wurtzite ZnO (P63mc), Ag on Zn's site next to interstitial H, charge +1, spin 1/2, about Cs symmetry, nucleus: H with 1 O at 0.97 Å and 1 Ag at 2.05 Å, part of the defect, 2.05 Å from the atom with the most spin
functional: hybrid DFT (HSE06)
remark: sensitive to the k-mesh
eigenvalue of A(¹H) closest to zero: -0.75 MHz
intermediate-magnitude principal value of the ¹H hyperfine tensor: -2.64 MHz
largest-magnitude principal value of the ¹H hyperfine tensor: 6.55 MHz